First-principles data

interstitial-type O defect near the boundary of non-crystalline Al₂O₃ on non-crystalline InGa₃Zn₂O₈ (on the a-Al₂O₃ side, 2.9 Å from interface 2, bonds: 2 O at charge +2, 3 Al at charge -2) was studied in TASK (remark: one site in one model; shallow levels aren't counted), where its stable charge state at the VBM of amorphous InGa₃Zn₂O₈ equals 1 e and its stable charge state with the Fermi level at the conduction band minimum of a-InGa₃Zn₂O₈ equals -2 e. nitrogen substituting for oxygen near the interface of amorphous HfO₂ on amorphous InGa₃Zn₂O₈ (6.4 Å deep in a-InGa₃Zn₂O₈, measured from interface 1) was studied in HISS (remark: one site in one model; shallow levels aren't counted), where its stable charge state at the VBM of amorphous InGa₃Zn₂O₈ equals 1 e and its stable charge state with the Fermi level at the conduction band minimum of a-InGa₃Zn₂O₈ equals -1 e.